DFT results

crystal & space group & system & theory & remark & result \\
\hline
corundum-type In$_{2}$O$_{3}$ & - & Ge replacing In, 1 out of 12 & DFT-PBE & - & lattice parameter a 5.551 Å; unit-cell parameter c 14.71 Å; average of the 6 shortest interatomic distances from the doping site 2.003 Å; ΔV/V (per-atom volumes) -1.173 % \\
B$_{4}$N$_{2}$AsP & P1 & - & revPBE+D3(BJ) & doubtful: it includes the strain energy of another functional's geometry & ΔE$_{f}$ -0.20 eV/atom \\
In2NP & P3m1 & (11-20) surface, 5.8 Å film & WC & - & E$_{vac}$ − E$_{VBM}$ 5.17 eV \\
CoCuAl & F-43m & - & PET-OMat-S (machine-learned potential) & - & shear modulus (VRH average) 3.72 GPa; VRH-averaged elastic modulus E 11.06 GPa; C$_{11}$ 121.3 GPa; C$_{12}$ 119.5 GPa; C$_{44}$ 8.59 GPa \\
rock salt InN (110) surface & Fm$\bar{3}$m & 11.5-Å-thick slab & DFT-PBEsol & - & average nearest-neighbor distance 2.271 Å; slab thickness between the outermost nuclei 9.803 Å; min. internuclear distance 2.197 Å \\
Cd$_{5}$S$_{3}$SeTe (11$\bar{2}$0) surface & R3m & 4.2-Å-thick slab & DFT-PBE & - & E$_{vac}$ − E$_{VBM}$ 5.73 eV \\
PtCuAl$_{4}$ (101) surface & P4/mmm & 10.1-Å-thick slab & DFT-PBEsol & - & average nearest-neighbor distance 2.471 Å; slab thickness between the outermost nuclei 7.894 Å; min. internuclear distance 2.442 Å \\
BiSbI6 & P312 & - & MACE-MPA-0+D3(BJ) (machine-learned potential) & - & C$_{44}$ 3.62 GPa; Hill-averaged Poisson ratio 0.216 \\